DFT results

TiO2:Al,H (rutile, 1 Al_Ti + 1 H_i in 8 f.u.), (101) film strained to lattice-match SnO2, minimum-energy configuration among those sampled, P1 space group by r2SCAN+rVV10 (remark: not checked against measurements; for one orientation of the dopants) -> effective coordination number (ECoN) of Ti 5.2, largest deviation of Ti from its ideal lattice site 0.31 Å, largest deviation of O from its ideal lattice site 0.20 Å, average length of the bonds to hydrogen 0.975 Å, length of the shortest bond to any hydrogen atom 0.975 Å, effective coordination number (ECoN) of H 1